- Mn5CrO8 in C2/m, #12, temperature: 300, mass of: O, mass: 55.0: Boltzmann equation in r2SCAN, with O's mass set to 55 (remark: without scattering by spins) r2SCAN lattice thermal conductivity κ_lat in the b direction at 300 K from the Boltzmann transport equation with one element's mass altered 8.73 W m-1 K-1, c-axis lattice thermal conductivity at 300 K from the Boltzmann transport equation in r2SCAN with the atomic mass of one element altered 9.54 W m-1 K-1
- LiMn3I8 in R-3m, temperature: 300, mass of: Li, mass: 108.0: Boltzmann equation in r2SCAN+rVV10, with Li's mass set to 108 (remark: without scattering by electrons or spins; metallic, and in good metals electrons carry most of the heat; the lattice part leaves out scattering by electrons, so may be too high) r2SCAN lattice thermal conductivity κ_lat in the b direction at 300 K from the Boltzmann transport equation with one element's mass altered 1.08 W m-1 K-1, c-axis lattice thermal conductivity at 300 K from the Boltzmann transport equation in r2SCAN with the atomic mass of one element altered 0.37 W m-1 K-1
- AgCu2AsTe4 in I-42m, #121, temperature: 300, mass of: As, mass: 27.0: Boltzmann equation in r2SCAN+rVV10, with As's mass set to 27 (remark: without scattering by electrons) r2SCAN lattice thermal conductivity κ_lat in the b direction at 300 K from the Boltzmann transport equation with one element's mass altered 2.77 W m-1 K-1, c-axis lattice thermal conductivity at 300 K from the Boltzmann transport equation in r2SCAN with the atomic mass of one element altered 2.02 W m-1 K-1
- K2MnCr2S6 in C2/m, #12, temperature: 300, mass of: K, mass: 137.3: Boltzmann equation in r2SCAN, with K's mass set to 137.3 (remark: without scattering by spins) r2SCAN lattice thermal conductivity κ_lat in the b direction at 300 K from the Boltzmann transport equation with one element's mass altered 5.87 W m-1 K-1, c-axis lattice thermal conductivity at 300 K from the Boltzmann transport equation in r2SCAN with the atomic mass of one element altered 1.75 W m-1 K-1
- Gd3InO6 in R-3, #148, temperature: 300, mass of: Gd, mass: 88.9: Boltzmann equation in r2SCAN, with Gd's mass set to 88.9 (remark: without scattering by spins) r2SCAN lattice thermal conductivity κ_lat in the b direction at 300 K from the Boltzmann transport equation with one element's mass altered 11.10 W m-1 K-1, c-axis lattice thermal conductivity at 300 K from the Boltzmann transport equation in r2SCAN with the atomic mass of one element altered 10.01 W m-1 K-1
- YbMg2Bi2 in P-3m1, #164, temperature: 300, mass of: Yb, mass: 40.0: Boltzmann equation in r2SCAN, with Yb's mass set to 40 (remark: without scattering by electrons) r2SCAN lattice thermal conductivity κ_lat in the b direction at 300 K from the Boltzmann transport equation with one element's mass altered 4.78 W m-1 K-1, c-axis lattice thermal conductivity at 300 K from the Boltzmann transport equation in r2SCAN with the atomic mass of one element altered 5.25 W m-1 K-1
- TiMoN2 in P6_3/mmc, #194, temperature: 300, mass of: N, mass: 3.0: Boltzmann equation in r2SCAN, with N's mass set to 3 (remark: without scattering by electrons; metallic, and in good metals electrons carry most of the heat; the lattice part leaves out scattering by electrons, so may be too high) r2SCAN lattice thermal conductivity κ_lat in the b direction at 300 K from the Boltzmann transport equation with one element's mass altered 90.76 W m-1 K-1, c-axis lattice thermal conductivity at 300 K from the Boltzmann transport equation in r2SCAN with the atomic mass of one element altered 59.98 W m-1 K-1
- Hf3PdC in Cmcm, #63, temperature: 300, mass of: C, mass: 100.0: Boltzmann equation in r2SCAN, with C's mass set to 100 (remark: without scattering by electrons; metallic, and in good metals electrons carry most of the heat; the lattice part leaves out scattering by electrons, so may be too high) r2SCAN lattice thermal conductivity κ_lat in the b direction at 300 K from the Boltzmann transport equation with one element's mass altered 4.32 W m-1 K-1, c-axis lattice thermal conductivity at 300 K from the Boltzmann transport equation in r2SCAN with the atomic mass of one element altered 7.41 W m-1 K-1
- CoPt3O6 in Cmmm, #65, temperature: 300, mass of: Co, mass: 236.0: Boltzmann equation in r2SCAN, with Co's mass set to 236 (remark: without scattering by spins) r2SCAN lattice thermal conductivity κ_lat in the b direction at 300 K from the Boltzmann transport equation with one element's mass altered 11.47 W m-1 K-1, c-axis lattice thermal conductivity at 300 K from the Boltzmann transport equation in r2SCAN with the atomic mass of one element altered 23.53 W m-1 K-1
- cubic EuF2, temperature: 300, mass of: F, mass: 79.9: Boltzmann equation in r2SCAN, with F's mass set to 79.9 (remark: without scattering by electrons or spins) r2SCAN lattice thermal conductivity κ_lat in the b direction at 300 K from the Boltzmann transport equation with one element's mass altered 4.70 W m-1 K-1, c-axis lattice thermal conductivity at 300 K from the Boltzmann transport equation in r2SCAN with the atomic mass of one element altered 4.70 W m-1 K-1
- PbCu2CdSeS3 in Cm, #8, temperature: 300, mass of: Pb, mass: 118.7: Boltzmann equation in r2SCAN, with Pb's mass set to 118.7 (remark: without scattering by electrons; metallic, and in good metals electrons carry most of the heat; the lattice part leaves out scattering by electrons, so may be too high) r2SCAN lattice thermal conductivity κ_lat in the b direction at 300 K from the Boltzmann transport equation with one element's mass altered 4.82 W m-1 K-1, c-axis lattice thermal conductivity at 300 K from the Boltzmann transport equation in r2SCAN with the atomic mass of one element altered 4.19 W m-1 K-1